HSE06 on r2SCAN geometries predicts that an H atom (neighbours Zn at 1.81 Å (which has 4 O), In at 1.89 Å (5 O); nearest O at 2.72 and 2.76 Å) at an O vacancy holding one H (charge +1; as H on metal; the missing O was bonded to 2 In, 1 Ga and 1 Zn; nearest metals In at 2.1 Å, Zn at 2.2 Å, Ga at 2.2 Å, In at 2.8 Å and Ga at 3.3 Å) in melt-quenched amorphous InGaZnO₄ (quench rate 3 K/ps) (remark: such values missed their lab check, which had only other elements; a learned potential made the glass; includes a lasting rearrangement of the glass) has a quadrupolar coupling C_Q(²H) of 0.056 MHz and an asymmetry parameter η of the electric field gradient tensor of 0.21.